[LAK on r2SCAN geometries] InGaZnO4 in a low-density amorphous state at 5.53 g/cm³, O atom (bonded to 2 In and 1 Zn; 2.72 Å from the defect) at interstitial H (charge +1; as a hydroxyl; nearest metals In at 2.6 Å, In at 2.6 Å, In at 2.7 Å, Ga at 2.8 Å and Ga at 2.8 Å) (remark: such values missed their lab check; a learned potential made the glass; includes a lasting rearrangement of the glass): ¹⁷O quadrupole coupling constant (C_Q) = 4.82 MHz